First-principles data

r2SCAN gives a (0 1 3)-oriented surface of Y$_{3}$Pd$_{2}$Zn$_{9}$ [Immm] an E$_{surf}$ of 1.32 J m-2.

r2SCAN predicts that a (0 0 1)-oriented surface of MgHgTe$_{2}$ [I$\bar{4}$2d] has an E$_{surf}$ of 0.31 J m-2.

r2SCAN+rVV10 predicts that a (0 0 1)-oriented surface of K$_{2}$Te$_{3}$ [Cmc2$_{1}$] has an E$_{surf}$ of 0.28 J m-2.

r2SCAN+rVV10 gives the (131) surface of BaIn2Te4 [Cccm] an E$_{surf}$ of 0.41 J m-2.

r2SCAN gives a (21$\bar{3}$0)-oriented surface of Hf$_{5}$Sn$_{3}$C [P6$_{3}$/mcm] an E$_{surf}$ of 1.53 J m-2.

r2SCAN predicts that a (01$\bar{1}$1)-oriented surface of LiGdTe$_{2}$ [P3m1] (remark: may be polar) has an E$_{surf}$ of 0.42 J m-2.

r2SCAN gives a (1 3 0)-oriented surface of Ta$_{4}$N$_{5}$ [I4/m] an E$_{surf}$ of 1.57 J m-2.

r2SCAN gives a (20$\bar{2}$1)-oriented surface of triple perovskite LiBa$_{3}$Os$_{2}$O$_{9}$ an E$_{surf}$ of 0.76 J m-2.

r2SCAN gives the (001) surface of Tl2TiO3 [Pnma] (remark: perhaps lowered by a distortion) an E$_{surf}$ of 0.26 J m-2.

r2SCAN+rVV10 predicts that the (110) surface of Gd3ScO6 [Cmc21] has an E$_{surf}$ of 1.18 J m-2.

r2SCAN gives a (0001)-oriented surface of KLaTe$_{2}$ [R$\bar{3}$m] an E$_{surf}$ of 0.37 J m-2.

r2SCAN+rVV10 gives a (1 0 $\bar{1}$)-oriented surface of Hg$_{2}$Zn$_{2}$TeSe$_{3}$ [C2] an E$_{surf}$ of 0.42 J m-2.

r2SCAN+rVV10 predicts that a (1 1 0)-oriented surface of In$_{4}$GeSb$_{2}$Te [I$\bar{4}$2m] has an E$_{surf}$ of 0.56 J m-2.

r2SCAN+rVV10 gives a (0 1 1)-oriented surface of Ba$_{2}$GeTe$_{2}$Se$_{2}$ [P2$_{1}$/m] an E$_{surf}$ of 0.38 J m-2.

r2SCAN predicts that a (1 0 0)-oriented surface of CaAl$_{2}$O$_{4}$ [Fd$\bar{3}$m] has an E$_{surf}$ of 0.80 J m-2.

r2SCAN+rVV10 gives a (2 1 1)-oriented surface of Al$_{2}$SiSe [I$\bar{4}$2d] an E$_{surf}$ of 0.97 J m-2.